Computed values

SevenNet-0 (machine-learned potential) predicts that Ba3Ti2O7 in I4/mmm has a V/N of 14.7 Å³ per atom. PET-OMat-S (machine-learned potential) gives Fe4PtNi3 in R3m a V/N of 11.8 Å³ per atom.